Calculated properties

When an unsupported nanowire of diameter 0.83 nm with its axis along [100], made of Nb3Al (No. 223) (16 atoms per repeat, as Al4Nb12) is calculated with RPBE on rescaled r2SCAN geometries (remark: this method missed its lab check on elements' work functions), the work function is 3.73 eV.
When a normal Si–N bond close to the interface of nitrided SiO2 on Si(001) (0.0 Å into the amorphous SiO2 from interface 2, total charge 0, reaction: Si-N + H2 → Si-H + H-N) is calculated with HISS (remark: one path at one site in one model; not checked against measurements), the relative energy of the initial state (zero: separated neutral site and H2 gas molecule) is 0.54 eV, the saddle-point energy relative to the neutral site and H2 at infinite separation is 2.41 eV and the final-state energy relative to the isolated neutral site and gas-phase H2 is 0.97 eV.